First-principles data

Sn₃GeO₅ (space group P2₁), lithium interstitial (Liᵢ)
functional: r²SCAN, against HSE06's band edges
donor ionization energy ΔED from the conduction band edge: 0.64 eV
acceptor ionisation energy (EA − EV): 1.69 eV
depth of the defect's deepest level from the nearer band edge: 0.64 eV

zircon-type scandium vanadate (space group I4₁/amd), zirconium on the vanadium site (Zr_{V})
functional: r²SCAN, against HSE06's band edges
donor ionization energy ΔED from the conduction band edge: 2.75 eV
acceptor ionisation energy (EA − EV): 1.42 eV
depth of the defect's deepest level from the nearer band edge: 1.42 eV

Ca₃Al₃SbSi₂O₁₄ (space group P321), nickel interstitial (Niᵢ)
functional: r²SCAN, against HSE06's band edges
donor ionization energy ΔED from the conduction band edge: 1.50 eV
depth of the defect's deepest level from the nearer band edge: 2.81 eV

BaBi2O4 (space group C2/m), interstitial Zn
functional: r²SCAN+rVV10, against HSE06's band edges
donor ionization energy ΔED from the conduction band edge: 0.64 eV
depth of the defect's deepest level from the nearer band edge: 0.64 eV

Cd4ZnS5 (space group R3m), K on Cd's site
functional: r²SCAN, against HSE06's band edges
donor ionization energy ΔED from the conduction band edge: 1.48 eV
acceptor ionisation energy (EA − EV): 0.72 eV
depth of the defect's deepest level from the nearer band edge: 0.72 eV
peak emission energy Eem of the defect: 1.17 eV
classical barrier for nonradiative carrier capture: 0.97 eV

Mg₂Ni₃O₈ (space group C2/m), chromium on the nickel site (Cr_{Ni})
functional: r²SCAN, against HSE06's band edges
donor ionization energy ΔED from the conduction band edge: 1.18 eV
depth of the defect's deepest level from the nearer band edge: 1.18 eV
peak emission energy Eem of the defect: 1.17 eV
classical barrier for nonradiative carrier capture: 1.32 eV

Lu2Zr2O7 (space group C2/m), interstitial Na
functional: r²SCAN, against HSE06's band edges
donor ionization energy ΔED from the conduction band edge: 0.55 eV
depth of the defect's deepest level from the nearer band edge: 0.55 eV
acceptor ionisation energy (EA − EV): 5.41 eV

Hg₃CdTe₄ (space group P-43m), chlorine interstitial (Clᵢ)
functional: a hydrogen-like model (on r²SCAN+rVV10's band mass)
remark: a hydrogen-like estimate
donor ionization energy ΔED from the conduction band edge: 0.00 eV
depth of the defect's deepest level from the nearer band edge: 0.00 eV

In₄GeS₄ (space group Pa-3), mercury on the indium site (Hg_{In})
functional: r²SCAN, against HSE06's band edges
donor ionization energy ΔED from the conduction band edge: 1.33 eV
acceptor ionisation energy (EA − EV): 0.68 eV
depth of the defect's deepest level from the nearer band edge: 0.68 eV
peak emission energy Eem of the defect: 1.11 eV
classical barrier for nonradiative carrier capture: 0.83 eV

keatite (silica) (space group P4₃2₁2), nitrogen on the oxygen site (N_{O})
functional: r²SCAN, against HSE06's band edges
donor ionization energy ΔED from the conduction band edge: 6.17 eV
depth of the deepest nitrogen defect level: 3.66 eV
acceptor ionisation energy (EA − EV): 3.66 eV

sillenite-type Bi₁₂GeO₂₀, nickel interstitial (Niᵢ)
functional: r²SCAN, against HSE06's band edges
donor ionization energy ΔED from the conduction band edge: 1.09 eV
depth of the defect's deepest level from the nearer band edge: 1.36 eV
acceptor ionisation energy (EA − EV): 3.24 eV

Pb₂Ti₃O₈ (space group C2/m), scandium on the titanium site (Sc_{Ti})
functional: r²SCAN+rVV10, against HSE06's band edges
donor ionization energy ΔED from the conduction band edge: 2.60 eV
acceptor ionisation energy (EA − EV): 0.22 eV
depth of the defect's deepest level from the nearer band edge: 0.22 eV

AgAsS (space group Pnma), beryllium interstitial (Beᵢ)
functional: r²SCAN, against HSE06's band edges
donor ionization energy ΔED from the conduction band edge: 0.57 eV
depth of the defect's deepest level from the nearer band edge: 0.03 eV

SiN₂ (space group Pa-3), tellurium on the nitrogen site (Te_{N})
functional: r²SCAN, against HSE06's band edges
donor ionization energy ΔED from the conduction band edge: 2.86 eV
acceptor ionisation energy (EA − EV): 3.87 eV
depth of the defect's deepest level from the nearer band edge: 2.86 eV

Lu₂O₂(O₂) (space group C2/m), hydrogen interstitial (Hᵢ)
functional: r²SCAN, against HSE06's band edges
donor ionization energy ΔED from the conduction band edge: 3.77 eV
depth of the defect's deepest level from the nearer band edge: 2.16 eV
acceptor ionisation energy (EA − EV): 2.16 eV
defect formation energy of the +1 hydrogen interstitial at the valence band edge with respect to gaseous H₂: -1.04 eV

Be₂SnGeAs₄ (space group I-4), bismuth on the tin site (Bi_{Sn})
functional: r²SCAN, against HSE06's band edges
donor ionization energy ΔED from the conduction band edge: 0.73 eV
acceptor ionisation energy (EA − EV): 1.02 eV
depth of the defect's deepest level from the nearer band edge: 0.58 eV